DFT results

tetragonal Cu14ZnIn (P4/mmm), point defect v_Cu⁰ (site 1 of 5), 32-atom cell by GAM -> density of states within about 0.4 eV of the Fermi level 0.292 states/eV per atom
hexagonal BaRh6Si4 (P-6m2) by DFT-r2SCAN -> density of states within about 0.4 eV of the Fermi level 0.340 states/eV per atom